Compound  Space group  System  Functional  Theoretical smallest direct gap [eV]
YAlN2  P3m1  +1.5% uniaxial strain parallel to [1-100]  DD-RSH-CAM  3.748